Crystal & Symmetry & System & Functional & Remark & Result \\
\hline
Ni$_{7}$GaAs$_{2}$ & I4/mmm, no. 139 & - & MACE-MPA-0 (machine-learned potential) & without LO-TO splitting & ω$_{max}$(Γ) 271 cm-1 \\
Hf2Ni2AlAs & I-42d & - & r²SCAN+rVV10 & - & hole conductivity effective mass (directional harmonic mean) 0.610 m_0 \\
Ta$_{6}$PdPt & Pm$\bar{3}$, no. 200 & +0.8% strain applied along the [111] axis & BEEF-vdW & - & atomic volume 18 Å³/atom \\
TiVCr$_{2}$N$_{4}$ & Pmmm, no. 47 & at 6 GPa & TASK & - & reflectance at 589 nm 48.47 %; optical constant n at 589 nm 1.976; 589 nm extinction coefficient 2.546; optical constant n at 193 nm 2.263; 193 nm extinction coefficient 1.593 \\
NbSnS$_{4}$ & P2/m, no. 10 & - & MS-B86bl & doubtful: it includes the strain energy of another functional's geometry & ΔH$_{f}$ -0.5 eV per atom \\
LiGe$_{2}$P$_{3}$ & Cc, no. 9 & - & TASK & - & electron band mass 0.26 m_0 \\
Sr$_{2}$TiNbO$_{6}$ & Fm$\bar{3}$m, no. 225 & - & r2SCAN meta-GGA & - & DOS near E$_{F}$ (about ±0.2 eV) 0.213 states/eV per atom \\
C$_{20}$H$_{17}$N$_{3}$O$_{3}$ & P1, no. 1 & at 1.5 GPa & HSE06+D3(BJ) & doubtful & electron band mass 4.37 m_0 \\
Ti$_{2}$W$_{2}$CoAl$_{7}$ & Imm2, no. 44 & - & EAM (force field) & - & K$_{0}$ 104 GPa \\
Sc2H2FBr3 & P3m1 & +6.75% shear strain between [11-20] and [0001] & BEEF-vdW & - & E$_{strain}$ 0.779 meV/atom; shear stress 0.176 GPa \\
phenanthrene (C$_{14}$H$_{10}$) & - & at 2 GPa & r²SCAN+rVV10 & - & calculated direct band gap 2.863 eV \\
MgBePbSiAs4 & C2 & - & PET-MAD-S 1.6+D3(BJ) (machine-learned potential) & - & K$_{0}$ 61 GPa \\